Computed values

LiHF2(01-12) [R-3m], outermost layer F, subsurface LiH, from the bulk band edges
functional: HSE
electron affinity: -0.17 eV

Ba6ZrS8 [Fm-3m], (100) surface, ending in S over Ba4S2, from the bulk band edges
functional: r²SCAN+rVV10
electron affinity: 1.98 eV

BaPr2MnS5(001) [I4/mcm], outermost layer a half-occupied layer of S, subsurface BaMn, from the bulk band edges
functional: HSE
remark: 4f levels left out
electron affinity: 4.54 eV

CuPt-ordered Ga2AsP [R3m], (11-20) surface, ending in Ga2AsP over Ga2AsP, from the bulk band edges
functional: r²SCAN
electron affinity: 3.74 eV

rutile SnO2(110) [P42/mnm], outermost layer O, subsurface Sn2O2, from the bulk band edges
functional: HSE
electron affinity: 6.36 eV
measured: SnO2 (P42/mnm): electron affinity 4.3 eV

Sr2FeSbO6(110) [I4/m], outermost layer Sr2O2, subsurface O, from the bulk band edges
functional: HSE
electron affinity: 1.16 eV

AlNb4Te4Se4(311) [F-43m], outermost layer TeSe (out of TeSe2), subsurface Al, from the bulk band edges
functional: r²SCAN+rVV10
electron affinity: 4.78 eV

Sc2Se3(001) [Fddd], outermost layer ScSe2, subsurface Sc2Se2, from the bulk band edges
functional: r²SCAN
electron affinity: 4.35 eV